{"formula": "LaAg2Zn", "sg": "Cmcm", "xc": "DFT-r2SCAN", "mean atomic volume [Å^3/atom]": 22.4}
{"formula": "BaLaAgSe3", "sg": "Pnma", "xc": "r2SCAN+rVV10", "electron effective mass m* [m_e]": 1.00}